Relaxed structures from a DFT study of HCHO adsorbed on Rh(111) precovered with 1.9 (EtCp) per nm²

They can include metastable forms and reference structures, such as a clean host or a free molecule. Learned potentials proposed many of the starting structures, and made any amorphous part.

A slab (C22H29ORh100), relaxed in rev-vdW-DF2 with the first 50 atoms held:
152
Lattice="13.4753 0 0 -6.7377 11.67 0 0 0 25" pbc="T T F"
Rh 0 1.556 6
Rh 2.695 1.556 6
Rh 5.39 1.556 6
Rh 8.085 1.556 6
Rh 10.78 1.556 6
Rh -1.347 3.89 6
Rh 1.348 3.89 6
Rh 4.043 3.89 6
Rh 6.738 3.89 6
Rh 9.433 3.89 6
Rh -2.695 6.224 6
Rh 0 6.224 6
Rh 2.695 6.224 6
Rh 5.39 6.224 6
Rh 8.085 6.224 6
Rh -4.043 8.558 6
Rh -1.347 8.558 6
Rh 1.348 8.558 6
Rh 4.043 8.558 6
Rh 6.738 8.558 6
Rh -5.39 10.892 6
Rh -2.695 10.892 6
Rh 0 10.892 6
Rh 2.695 10.892 6
Rh 5.39 10.892 6
Rh 1.348 0.778 8.2
Rh 4.043 0.778 8.2
Rh 6.738 0.778 8.2
Rh 9.433 0.778 8.2
Rh 12.128 0.778 8.2
Rh 0 3.112 8.2
Rh 2.695 3.112 8.2
Rh 5.39 3.112 8.2
Rh 8.085 3.112 8.2
Rh 10.78 3.112 8.2
Rh -1.347 5.446 8.2
Rh 1.348 5.446 8.2
Rh 4.043 5.446 8.2
Rh 6.738 5.446 8.2
Rh 9.433 5.446 8.2
Rh -2.695 7.78 8.2
Rh 0 7.78 8.2
Rh 2.695 7.78 8.2
Rh 5.39 7.78 8.2
Rh 8.085 7.78 8.2
Rh -4.043 10.114 8.2
Rh -1.347 10.114 8.2
Rh 1.348 10.114 8.2
Rh 4.043 10.114 8.2
Rh 6.738 10.114 8.2
Rh 4.032 7 10.348
Rh 0.016 0.001 10.373
Rh 2.694 0 10.375
Rh 5.404 0.008 10.43
Rh -1.354 2.343 10.376
Rh 1.347 2.347 10.36
Rh 4.043 2.333 10.358
Rh 6.745 2.326 10.354
Rh 9.431 2.328 10.352
Rh -2.685 4.656 10.377
Rh -0.004 4.667 10.378
Rh 2.678 4.664 10.365
Rh 5.386 4.668 10.357
Rh 8.058 4.658 10.399
Rh -4.044 7.003 10.372
Rh -1.342 7.002 10.365
Rh 1.335 7.005 10.371
Rh 6.737 7.021 10.381
Rh -5.39 9.336 10.373
Rh -2.697 9.338 10.368
Rh 5.404 9.33 10.362
Rh 0 9.355 10.38
Rh 2.696 9.352 10.377
Rh 1.35 11.662 10.369
Rh 4.049 11.663 10.372
Rh 0.004 1.547 12.498
Rh 2.692 1.553 12.499
Rh 10.8 1.561 12.505
Rh 9.43 3.884 12.518
Rh -2.712 6.232 12.508
Rh 2.718 6.234 12.504
Rh 5.374 6.236 12.515
Rh 8.069 6.191 12.516
Rh -1.355 8.55 12.521
Rh 1.349 8.53 12.514
Rh 4.049 8.533 12.508
Rh -2.676 10.902 12.522
Rh 5.389 10.888 12.496
Rh 8.103 1.539 12.557
Rh 5.405 1.571 12.559
Rh 4.03 3.899 12.573
Rh 6.742 3.865 12.6
Rh -0.012 6.232 12.62
Rh -4.044 8.538 12.61
Rh 1.358 3.89 12.672
Rh -5.374 10.906 12.681
Rh 2.728 10.878 12.664
Rh -1.376 3.887 12.752
Rh 6.732 8.541 12.754
Rh 0.008 10.861 12.792
O 5.82 2.861 14.296
C 4.605 3.492 14.515
C 9.368 0.269 14.643
C 8.125 1.055 14.611
C 0.001 5.604 14.641
C -4.55 8.857 14.639
C 0.798 3.369 14.708
C 1.206 4.747 14.673
C -4.667 10.331 14.669
C 2.303 10.543 14.725
C -6.06 10.69 14.713
C 7.021 0.078 14.756
C -0.679 3.338 14.75
H 9.59 3.751 14.845
C -1.17 4.693 14.777
C 7.542 8.323 14.78
H -1.631 8.887 14.809
C 6.631 9.44 14.754
C 0.828 10.419 14.841
H 10.329 0.691 14.949
H 7.732 6.181 14.945
H 3.873 2.811 14.989
H 2.171 5.112 15.031
H -2.828 6.043 14.988
H 5.234 6.686 15.035
H -3.857 10.973 15.024
H 8.054 2.027 15.108
H 1.407 2.55 15.094
H 4.715 4.446 15.055
H 2.96 9.776 15.143
H -6.449 11.63 15.108
H 6.06 0.375 15.179
H -1.222 2.483 15.158
H -0.005 6.529 15.227
H -3.756 8.375 15.22
H 5.619 9.411 15.162
H 0.762 8.351 15.34
C -2.388 5.176 15.529
C 7.325 7.033 15.534
C 0.307 9.292 15.697
C 10.008 4.139 15.799
C -1.2 9.144 15.799
C 5.885 6.741 15.93
H -1.684 10.075 16.134
H 10.396 3.28 16.367
H 9.174 4.576 16.367
H 7.954 7.085 16.446
H -2.024 5.585 16.494
H 5.817 5.784 16.466
H -1.472 8.344 16.505
H 5.48 7.527 16.588
H 0.726 9.461 16.71

A slab (C22H29ORh100), relaxed in rev-vdW-DF2 with the first 50 atoms held:
152
Lattice="13.4753 0 0 -6.7377 11.67 0 0 0 25" pbc="T T F"
Rh 0 1.556 6
Rh 2.695 1.556 6
Rh 5.39 1.556 6
Rh 8.085 1.556 6
Rh 10.78 1.556 6
Rh -1.347 3.89 6
Rh 1.348 3.89 6
Rh 4.043 3.89 6
Rh 6.738 3.89 6
Rh 9.433 3.89 6
Rh -2.695 6.224 6
Rh 0 6.224 6
Rh 2.695 6.224 6
Rh 5.39 6.224 6
Rh 8.085 6.224 6
Rh -4.043 8.558 6
Rh -1.347 8.558 6
Rh 1.348 8.558 6
Rh 4.043 8.558 6
Rh 6.738 8.558 6
Rh -5.39 10.892 6
Rh -2.695 10.892 6
Rh 0 10.892 6
Rh 2.695 10.892 6
Rh 5.39 10.892 6
Rh 1.348 0.778 8.2
Rh 4.043 0.778 8.2
Rh 6.738 0.778 8.2
Rh 9.433 0.778 8.2
Rh 12.128 0.778 8.2
Rh 0 3.112 8.2
Rh 2.695 3.112 8.2
Rh 5.39 3.112 8.2
Rh 8.085 3.112 8.2
Rh 10.78 3.112 8.2
Rh -1.347 5.446 8.2
Rh 1.348 5.446 8.2
Rh 4.043 5.446 8.2
Rh 6.738 5.446 8.2
Rh 9.433 5.446 8.2
Rh -2.695 7.78 8.2
Rh 0 7.78 8.2
Rh 2.695 7.78 8.2
Rh 5.39 7.78 8.2
Rh 8.085 7.78 8.2
Rh -4.043 10.114 8.2
Rh -1.347 10.114 8.2
Rh 1.348 10.114 8.2
Rh 4.043 10.114 8.2
Rh 6.738 10.114 8.2
Rh 4.034 7 10.35
Rh 0.013 0 10.372
Rh 2.689 0.001 10.375
Rh 5.395 0.013 10.418
Rh -1.353 2.345 10.377
Rh 1.345 2.345 10.353
Rh 4.041 2.337 10.36
Rh 6.745 2.328 10.357
Rh 9.431 2.325 10.358
Rh -2.687 4.655 10.374
Rh -0.005 4.672 10.372
Rh 2.68 4.668 10.357
Rh 5.387 4.669 10.361
Rh 8.06 4.657 10.4
Rh -4.043 7.001 10.372
Rh -1.338 6.997 10.367
Rh 1.331 7.007 10.384
Rh 6.737 7.021 10.382
Rh -5.39 9.336 10.375
Rh -2.696 9.338 10.364
Rh 2.698 9.347 10.373
Rh 5.407 9.33 10.365
Rh -0.001 9.35 10.369
Rh 1.35 11.664 10.373
Rh 4.039 11.655 10.382
Rh 0.005 1.546 12.503
Rh 2.679 1.562 12.506
Rh 10.8 1.565 12.505
Rh 9.433 3.878 12.518
Rh -2.711 6.234 12.503
Rh 2.723 6.24 12.505
Rh 5.375 6.238 12.519
Rh 8.077 6.187 12.517
Rh 1.354 8.545 12.51
Rh 4.057 8.542 12.509
Rh -1.359 8.557 12.509
Rh -2.684 10.904 12.516
Rh 5.387 10.886 12.499
Rh 8.12 1.533 12.594
Rh 5.402 1.579 12.55
Rh 1.354 3.883 12.578
Rh 4.022 3.905 12.584
Rh 6.747 3.863 12.603
Rh -4.034 8.541 12.601
Rh -1.361 3.888 12.738
Rh 0.003 6.239 12.698
Rh -5.379 10.908 12.688
Rh -0.013 10.873 12.698
Rh 2.726 10.883 12.724
Rh 6.744 8.539 12.764
O 5.827 2.857 14.292
C 4.609 3.481 14.518
C 8.095 0.911 14.635
C 0.92 4.173 14.625
C -4.496 8.859 14.635
C 6.912 0.024 14.697
C 9.283 0.025 14.749
C -0.439 3.595 14.712
C 0.736 5.64 14.681
C -0.67 5.933 14.737
C -4.635 10.331 14.669
C 0.614 10.327 14.723
C 2.089 10.328 14.738
C -6.032 10.669 14.728
C -1.42 4.651 14.785
C 7.605 8.304 14.785
C 6.678 9.407 14.774
H 7.801 6.157 14.919
H 10.901 1.42 14.972
H 3.881 2.789 14.983
H 1.521 6.311 15.038
H 5.307 6.66 15.046
H -3.832 10.985 15.017
H 5.95 0.373 15.071
H -0.608 2.588 15.102
H 4.713 4.43 15.068
H 0.026 9.494 15.113
H 2.669 9.491 15.137
H -6.425 11.606 15.129
H 8.07 1.871 15.165
H 1.745 3.706 15.173
H 10.078 5.369 15.191
H -1.093 6.852 15.15
H -3.678 8.389 15.198
H 5.672 9.356 15.192
H 10.235 3.615 15.278
H 4.597 11.407 15.291
C 10.538 0.483 15.444
C 10.747 4.559 15.533
C 7.402 7.003 15.524
C 5.968 6.701 15.933
H 5.91 5.732 16.45
H 8.044 7.042 16.427
H 5.571 7.472 16.612
C 10.311 0.717 16.945
H 9.555 1.497 17.118
C -2.523 4.655 17.052
H -2.041 5.605 17.329
H 11.244 1.034 17.435
H -1.885 3.836 17.417
H 3.226 11.465 17.436
H 9.988 4.598 17.578

A slab (C22H29ORh100), relaxed in rev-vdW-DF2 with the first 50 atoms held:
152
Lattice="13.4753 0 0 -6.7377 11.67 0 0 0 25" pbc="T T F"
Rh 0 1.556 6
Rh 2.695 1.556 6
Rh 5.39 1.556 6
Rh 8.085 1.556 6
Rh 10.78 1.556 6
Rh -1.347 3.89 6
Rh 1.348 3.89 6
Rh 4.043 3.89 6
Rh 6.738 3.89 6
Rh 9.433 3.89 6
Rh -2.695 6.224 6
Rh 0 6.224 6
Rh 2.695 6.224 6
Rh 5.39 6.224 6
Rh 8.085 6.224 6
Rh -4.043 8.558 6
Rh -1.347 8.558 6
Rh 1.348 8.558 6
Rh 4.043 8.558 6
Rh 6.738 8.558 6
Rh -5.39 10.892 6
Rh -2.695 10.892 6
Rh 0 10.892 6
Rh 2.695 10.892 6
Rh 5.39 10.892 6
Rh 1.348 0.778 8.2
Rh 4.043 0.778 8.2
Rh 6.738 0.778 8.2
Rh 9.433 0.778 8.2
Rh 12.128 0.778 8.2
Rh 0 3.112 8.2
Rh 2.695 3.112 8.2
Rh 5.39 3.112 8.2
Rh 8.085 3.112 8.2
Rh 10.78 3.112 8.2
Rh -1.347 5.446 8.2
Rh 1.348 5.446 8.2
Rh 4.043 5.446 8.2
Rh 6.738 5.446 8.2
Rh 9.433 5.446 8.2
Rh -2.695 7.78 8.2
Rh 0 7.78 8.2
Rh 2.695 7.78 8.2
Rh 5.39 7.78 8.2
Rh 8.085 7.78 8.2
Rh -4.043 10.114 8.2
Rh -1.347 10.114 8.2
Rh 1.348 10.114 8.2
Rh 4.043 10.114 8.2
Rh 6.738 10.114 8.2
Rh 5.395 0.001 10.358
Rh -1.339 2.331 10.362
Rh 1.339 2.329 10.365
Rh 4.035 2.329 10.353
Rh 9.435 2.336 10.365
Rh 6.738 2.356 10.376
Rh -0.001 4.686 10.384
Rh 2.695 4.677 10.367
Rh 5.402 4.665 10.364
Rh 8.083 4.67 10.373
Rh 10.774 4.662 10.362
Rh -1.337 6.993 10.372
Rh 1.346 7.001 10.373
Rh 4.045 6.999 10.37
Rh 6.75 7.005 10.376
Rh 9.429 7.004 10.373
Rh -5.389 9.35 10.364
Rh -2.687 9.342 10.367
Rh 0.014 9.338 10.388
Rh 2.687 9.332 10.362
Rh 5.385 9.343 10.379
Rh -4.046 11.662 10.378
Rh 1.333 11.667 10.384
Rh 4.056 11.657 10.378
Rh 6.738 11.666 10.379
Rh 8.079 1.545 12.505
Rh 2.719 1.566 12.508
Rh 5.369 1.578 12.509
Rh 10.762 1.568 12.507
Rh -1.362 3.88 12.519
Rh 1.348 3.857 12.512
Rh 4.037 3.88 12.511
Rh -2.679 6.223 12.504
Rh 5.37 6.228 12.504
Rh -1.375 8.53 12.494
Rh 6.735 8.55 12.502
Rh -4.037 8.562 12.511
Rh 4.053 8.567 12.508
Rh 2.692 10.894 12.515
Rh -0.009 1.564 12.61
Rh 9.429 3.875 12.612
Rh 2.696 6.191 12.594
Rh -2.671 10.872 12.625
Rh -0.012 10.904 12.603
Rh 6.727 3.884 12.748
Rh 8.098 6.245 12.676
Rh 1.358 8.557 12.656
Rh -5.376 10.889 12.673
Rh -0.004 6.195 12.765
Rh 5.364 10.897 12.756
O -0.579 11.082 14.549
C 0.014 0.959 14.634
C 8.918 4.197 14.64
C 2.227 6.427 14.633
C -1.897 10.757 14.58
C 1.211 0.093 14.668
C 6.628 4.796 14.747
C 8.81 5.673 14.667
C 7.42 6.041 14.709
C 2.168 7.897 14.655
C 0.797 8.319 14.719
C -5.946 10.389 14.716
C 12.31 0.06 14.777
C 7.529 3.673 14.78
C 0.822 5.947 14.785
C -0.036 7.103 14.768
C 6.053 10.37 14.762
H 2.804 10.863 14.847
H 7.635 1.516 14.939
H -1.424 4.122 14.879
H -2.092 9.707 14.904
H 2.176 0.454 15.028
H 10.676 1.442 14.963
H 9.624 6.311 15.018
H 3.012 8.51 14.974
H 5.165 2.131 15.082
H 1.076 3.835 15.07
H 5.614 4.773 15.149
H 7.035 6.984 15.102
H 0.455 9.29 15.086
H -5.338 9.57 15.105
H 0.024 1.892 15.206
H 9.715 3.715 15.221
H 3.023 5.909 15.182
H -1.046 7.121 15.181
H 5.503 9.521 15.173
H -2.511 11.48 15.155
C 11.094 0.57 15.514
C 7.281 2.387 15.531
C 0.565 4.684 15.571
C -0.896 4.346 15.83
C 3.249 11.236 15.794
C 5.839 2.155 15.96
H -1.427 5.179 16.316
H 9.172 0.028 16.37
H 7.933 2.413 16.429
H 3.62 10.368 16.362
H 11.461 0.984 16.476
H 5.745 1.193 16.481
H -0.989 3.465 16.483
H 1.087 4.81 16.542
H 5.487 2.954 16.633

A slab (C22H29ORh100), relaxed in rev-vdW-DF2 with the first 50 atoms held:
152
Lattice="13.4753 0 0 -6.7377 11.67 0 0 0 25" pbc="T T F"
Rh 0 1.556 6
Rh 2.695 1.556 6
Rh 5.39 1.556 6
Rh 8.085 1.556 6
Rh 10.78 1.556 6
Rh -1.347 3.89 6
Rh 1.348 3.89 6
Rh 4.043 3.89 6
Rh 6.738 3.89 6
Rh 9.433 3.89 6
Rh -2.695 6.224 6
Rh 0 6.224 6
Rh 2.695 6.224 6
Rh 5.39 6.224 6
Rh 8.085 6.224 6
Rh -4.043 8.558 6
Rh -1.347 8.558 6
Rh 1.348 8.558 6
Rh 4.043 8.558 6
Rh 6.738 8.558 6
Rh -5.39 10.892 6
Rh -2.695 10.892 6
Rh 0 10.892 6
Rh 2.695 10.892 6
Rh 5.39 10.892 6
Rh 1.348 0.778 8.2
Rh 4.043 0.778 8.2
Rh 6.738 0.778 8.2
Rh 9.433 0.778 8.2
Rh 12.128 0.778 8.2
Rh 0 3.112 8.2
Rh 2.695 3.112 8.2
Rh 5.39 3.112 8.2
Rh 8.085 3.112 8.2
Rh 10.78 3.112 8.2
Rh -1.347 5.446 8.2
Rh 1.348 5.446 8.2
Rh 4.043 5.446 8.2
Rh 6.738 5.446 8.2
Rh 9.433 5.446 8.2
Rh -2.695 7.78 8.2
Rh 0 7.78 8.2
Rh 2.695 7.78 8.2
Rh 5.39 7.78 8.2
Rh 8.085 7.78 8.2
Rh -4.043 10.114 8.2
Rh -1.347 10.114 8.2
Rh 1.348 10.114 8.2
Rh 4.043 10.114 8.2
Rh 6.738 10.114 8.2
Rh 1.345 6.998 10.343
Rh 2.686 -0.001 10.352
Rh 5.391 0.022 10.374
Rh 8.088 0.008 10.365
Rh 10.79 0.003 10.361
Rh -1.345 2.338 10.373
Rh 1.342 2.338 10.373
Rh 4.055 2.331 10.365
Rh 6.736 2.339 10.373
Rh 9.43 2.334 10.365
Rh 0 4.656 10.377
Rh 2.689 4.654 10.388
Rh 5.399 4.673 10.375
Rh 8.078 4.668 10.371
Rh 10.788 4.652 10.383
Rh -4.033 6.991 10.36
Rh -1.349 6.995 10.357
Rh 4.043 7.014 10.373
Rh 6.737 7.018 10.365
Rh -2.689 9.337 10.358
Rh -0.012 9.337 10.38
Rh 2.712 9.33 10.373
Rh 5.393 9.337 10.377
Rh 8.09 9.326 10.403
Rh 6.733 11.668 10.376
Rh 2.707 1.537 12.506
Rh 10.752 1.55 12.513
Rh 4.025 3.903 12.505
Rh 9.437 3.922 12.508
Rh 0.009 6.246 12.499
Rh 2.692 6.233 12.512
Rh 5.379 6.221 12.503
Rh 8.059 6.221 12.506
Rh 1.347 8.549 12.511
Rh -5.373 10.916 12.507
Rh -2.711 10.904 12.51
Rh -0.004 10.879 12.501
Rh 2.675 10.911 12.502
Rh -0.004 1.558 12.574
Rh 8.086 1.554 12.609
Rh -2.733 6.263 12.612
Rh -4.062 8.546 12.584
Rh -1.309 8.573 12.593
Rh 5.371 10.906 12.596
Rh 5.383 1.547 12.746
Rh -1.371 3.914 12.699
Rh 1.362 3.908 12.718
Rh 6.735 3.909 12.694
Rh 6.732 8.563 12.688
Rh 4.01 8.567 12.757
C -2.862 7.49 14.342
H -3.784 8.277 14.364
C 7.59 1.858 14.639
C -0.018 2.082 14.616
O -1.696 8.091 14.565
C 5.392 10.335 14.627
C -1.192 2.981 14.685
C 1.165 2.96 14.686
C 7.44 3.329 14.681
C 6.04 3.657 14.726
C -0.735 4.342 14.731
C 6.157 8.091 14.729
C 6.586 9.463 14.675
C 6.217 1.291 14.769
C 5.284 2.388 14.76
C 0.751 4.336 14.765
C 4.68 8.081 14.773
C 4.21 9.443 14.773
H 1.449 8.567 14.894
H -0.242 10.826 14.871
H 2.57 10.825 14.918
H -2.77 11.201 14.85
H 11.309 2.646 15.049
H 8.236 3.986 15.039
H 7.556 9.817 15.03
H 2.122 2.6 15.072
H 5.631 4.587 15.126
H -3.175 6.744 15.107
H 6.758 7.27 15.126
H -0.012 1.136 15.168
H 8.403 1.392 15.212
H 4.279 2.331 15.18
H -1.303 5.173 15.152
H 1.137 6.389 15.219
H 4.122 7.241 15.19
H 5.388 11.271 15.199
H 2.573 5.352 15.255
C 1.503 5.396 15.527
C 2.997 9.976 15.498
C -0.722 11.637 15.466
C 1.905 8.972 15.822
C -2.159 11.245 15.778
H -2.194 10.248 16.236
H 6.598 0.011 16.41
H 2.298 8.124 16.402
H 1.096 9.437 16.403
H 3.37 10.428 16.44
H 4.096 0.298 16.455
C 1.333 5.222 17.044
H 0.273 5.29 17.332
H 1.712 4.243 17.374
H 1.882 6.003 17.593
